Task: estimate the PET-MAD-S 1.6+D3(BJ) (machine-learned potential) result for a bismuth dopant on a tellurium site in MoW3S7Te in P3m1 (1 in 4).
Answer: substitution energy 0.8 eV

Q: What does optB86b-vdW give for a calcium dopant on a magnesium site in chalcopyrite SnMgSb2 (1 in 10) (remark: doubtful: it includes the strain energy of another functional's geometry)?
A: The substitution energy is -0.4 eV.

Q: What does r²SCAN give for a molybdenum dopant on a zinc site in ZnO (1 in 18)?
A: The substitution energy is 3.3 eV.

Task: estimate the HSE result for a tungsten dopant on a platinum site in pyrite PtN2 (1 in 8) (remark: doubtful: it includes the strain energy of another functional's geometry).
Answer: substitution energy 1.4 eV

Task: estimate the TM result for a copper dopant on a nickel site in Ni2SrGe in P63/mmc (1 in 16) (remark: doubtful: it includes the strain energy of another functional's geometry).
Answer: substitution energy 0.2 eV

Q: What does SCAN give for a platinum dopant on a nickel site (site 1 of 2) in orthorhombic Ni2Si (1 in 16) (remark: doubtful: it includes the strain energy of another functional's geometry)?
A: The substitution energy is -0.1 eV.

Q: What does MACE-MPA-0 (machine-learned potential) give for a tantalum dopant on a hafnium site (site 2 of 2) in Bi2Pd4Hf3Sb2 in Fmm2 (1 in 9)?
A: The substitution energy is 2.1 eV.

Task: estimate the LDA result for a cadmium dopant on a silver site in delafossite AlAgO2 in R-3m (1 in 7) (remark: doubtful: it includes the strain energy of another functional's geometry).
Answer: substitution energy 0.3 eV

Task: estimate the HSE result for Ge substituting for Sb in Cs2K2ZnSb2 in R-3m (1 in 8).
Answer: substitution energy 2.0 eV

Task: estimate the r2SCAN+rVV10+SOC result for an antimony dopant on a tellurium site (next to 4 Tl and 2 Zr) in ZrTl4Te4 in C2/m (1 in 12) (remark: doubtful: it includes the strain energy of another functional's geometry).
Answer: substitution energy 1.3 eV

Task: estimate the AM05 result for a rhenium dopant on a tin site in SnS2 in I41/amd (1 in 8) (remark: doubtful: it includes the strain energy of another functional's geometry).
Answer: substitution energy 1.1 eV

Q: What does r²SCAN give for a nitrogen dopant on a carbon site in AuNb4SiC2 in P-6m2 (1 in 8)?
A: The substitution energy is -0.7 eV.